formula  space group  case  theory  result
RaGd2Si3O10  P21/m  Mössbauer signal from 155Gd nuclei  r2SCAN meta-GGA  isomer shift δ at the Gd site referred to a source embedded in SmPd3 0.50 mm/s; Gd quadrupole interaction eQV_zz 3.77 mm/s; zz component of the Gd electric-field-gradient tensor in its principal axis system 8.56 ×10²¹ V/m²; asymmetry parameter of the electric field gradient at Gd 0.82
AgHg6F12  R-3  -  r2SCAN meta-GGA  imaginary part of the interband dielectric function at 0.5 eV 4.7; imaginary part of the interband dielectric function at 0.75 eV 1.5; imaginary part of the interband dielectric function at 1 eV 0.79; imaginary part of the interband dielectric function at 1.25 eV 0.60; imaginary part of the interband dielectric function at 1.5 eV 0.46; imaginary part of the interband dielectric function at 2 eV 0.33
MgIn3  P4/mmm  -  r2SCAN meta-GGA  free-carrier plasma frequency 8.34 eV; root-mean-square Fermi velocity 12.6 ×10⁵ m/s; bulk resistivity × electron mean free path 9.42 ×10⁻¹⁶ Ω m²; minimum plasma frequency 7.48 eV; highest plasma frequency ω_p in any direction 8.73 eV; best-axis ρλ 8.84 ×10⁻¹⁶ Ω m²
RbLiPb2Br6  R3  -  r2SCAN+rVV10 shifted to the HSE06 gap  direct absorption edge (α = 1 μm⁻¹) 3.62 eV; calculated E_onset − E_g 0.12 eV; direct absorption edge (α = 10 μm⁻¹) 3.91 eV; direct absorption coefficient at 589 nm 0.00 per μm; ideal solar cell efficiency for a 0.5 μm thick absorber with direct absorption only 0.8 %
Rb3Ce2ThSe6  C2/m  -  r2SCAN+rVV10  magnetization M 0.0 Bohr magnetons per atom
Ba7Sc6Al2O19  P63/mmc  -  r2SCAN meta-GGA  2p orbital population per O atom (occupied states) 5.2; normalized first moment of the occupied O 2p projected density of states about the VBM -1.71 eV
Zr2Cu2Sn  P4/mbm  -  r2SCAN meta-GGA  magnitude of C_Q(Cu) 23.1 MHz; highest NQR transition frequency for Cu 13.1 MHz; zz component of the Sn electric-field-gradient tensor in its principal axis system 1.95 ×10²¹ V/m²; asymmetry parameter of the electric field gradient at Sn 0.00
Ba2AlTe3O12  R-3m  -  r2SCAN meta-GGA  CIELAB lightness L* 33; CIE 1976 a* coordinate -2; CIELAB b* -8; CIELAB chroma C* 8
FeCo7  P4/mmm  -  r2SCAN meta-GGA  bulk modulus B 205 GPa
Nb4AlC2As  P-6m2  -  r2SCAN meta-GGA  PDOS(E_F) of niobium 4d orbitals per eV per atom of Nb 0.58; PDOS(E_F) of aluminum 3p orbitals per eV per atom of Al 0.16; PDOS(E_F) of carbon 2p orbitals per eV per atom of C 0.089; PDOS(E_F) of arsenic 4s orbitals per eV per atom of As 0.051; PDOS(E_F) of arsenic 4p orbitals per eV per atom of As 0.11
Zr3Zn5  Amm2  -  r2SCAN meta-GGA  cell volume per atom 17 Å³/atom
švenekite (CaH4As2O8)  -  -  r2SCAN meta-GGA  effective mass of electrons (14° from the normal to the a–c plane) 0.51 m₀; electron effective mass along a direction 2° from [001] 0.52 m₀; effective electron mass at 4° to the a* axis 0.53 m₀